At the EAM (force field) level, TiCoNiCu in P4mm shows a lowest zone-centre optic mode frequency (negative when imaginary) of 183.5 cm^-1. According to PBEsol, Cu13Ni2 in P-1 has a lowest zone-centre optic mode frequency (negative when imaginary) of 115.8 cm^-1. According to PET-MAD-S 1.6 (machine-learned potential), TaZr3Si2 in Fmm2 has a lowest zone-centre optic mode frequency (negative when imaginary) of 112.0 cm^-1. At the MACE-MPA-0+D3(BJ) (machine-learned potential) level, BiCuBaSe3 in P21/m shows a lowest zone-centre optic mode frequency (negative when imaginary) of 33.71 cm^-1. According to PET-MAD-S 1.6 (machine-learned potential), Zr3Hf2N5 in I4/mmm has a lowest zone-centre optic mode frequency (negative when imaginary) of 84.06 cm^-1. According to PBEsol, Sn2Au2LaBa in P-3m1 has a lowest zone-centre optic mode frequency (negative when imaginary) of -25.27 cm^-1. At the MACE-MPA-0 (machine-learned potential) level, ZnTi6As2 in P-62m shows a lowest zone-centre optic mode frequency (negative when imaginary) of 92.68 cm^-1. At the MACE-MPA-0 (machine-learned potential) level, PdCoAs6 in C2/m shows a lowest zone-centre optic mode frequency (negative when imaginary) of 89.87 cm^-1. At the PBEsol level, Ti3B3N in Cmcm shows a lowest zone-centre optic mode frequency (negative when imaginary) of 138.5 cm^-1. According to MACE-MPA-0 (machine-learned potential), Ni4Pt4Fe in I4/mmm has a lowest zone-centre optic mode frequency (negative when imaginary) of 86.93 cm^-1. According to SevenNet-0 (machine-learned potential), VNbLi2Se4 in P-6m2 has a lowest zone-centre optic mode frequency (negative when imaginary) of 34.18 cm^-1. At the PBEsol level, CrCuSrAs2 in I-4m2 shows a lowest zone-centre optic mode frequency (negative when imaginary) of 92.36 cm^-1. At the PET-OMat-S (machine-learned potential) level, Bi5Au3Sb in P31m shows a lowest zone-centre optic mode frequency (negative when imaginary) of 34.26 cm^-1. At the PBEsol level, Pt2YBaP2 in P-3m1 shows a lowest zone-centre optic mode frequency (negative when imaginary) of 67.93 cm^-1. According to LDA, ZnBa2 in I4/mcm has a lowest zone-centre optic mode frequency (negative when imaginary) of -43.50 cm^-1. According to EAM (force field), CuPt2W in P4/mmm has a lowest zone-centre optic mode frequency (negative when imaginary) of 70.39 cm^-1. At the PBEsol level, VTiW2O8 in Imm2 shows a lowest zone-centre optic mode frequency (negative when imaginary) of 131.7 cm^-1. At the PBEsol level, Nb3SiN in Cmcm shows a lowest zone-centre optic mode frequency (negative when imaginary) of 123.1 cm^-1. At the PET-MAD-S 1.6+D3(BJ) (machine-learned potential) level, Ga5InSe5S in Cm shows a lowest zone-centre optic mode frequency (negative when imaginary) of 53.97 cm^-1. According to PBEsol, Sn4GeTe5 in I4 has a lowest zone-centre optic mode frequency (negative when imaginary) of 28.52 cm^-1. According to PBEsol, La3SnSb2 in Immm has a lowest zone-centre optic mode frequency (negative when imaginary) of 56.55 cm^-1. At the SevenNet-l3i5 (machine-learned potential) level, ZnPdRhY in F-43m shows a lowest zone-centre optic mode frequency (negative when imaginary) of 87.24 cm^-1. According to SevenNet-0 (machine-learned potential), InY2P in R-3m has a lowest zone-centre optic mode frequency (negative when imaginary) of 87.72 cm^-1. According to SevenNet-0+D3(BJ) (machine-learned potential), InBi3Sb2Te9 in Cm has a lowest zone-centre optic mode frequency (negative when imaginary) of 29.44 cm^-1.